Computed values

At the DFT (r2SCAN) level, NaLiRa2Ag2As4 (space group C222) shows an average distance between Na and its 4 nearest neighbours of 2.865 Å.

According to DFT-PBEsol, NaLiC2N2 (space group Pmc21) has an average distance between Na and its 4 nearest neighbours of 2.433 Å.

According to hybrid DFT (HSE06), NaCu3Hg2Ge2S8 (space group C2) has an average distance between Na and its 4 nearest neighbours of 2.597 Å and an average distance between Cu and its 4 nearest neighbours of 2.344 Å.

According to hybrid DFT (HSE06), the potassium sodium lead oxide K2Na2PbO4 (space group C2/m) has an average distance between Na and its 4 nearest neighbours of 2.265 Å.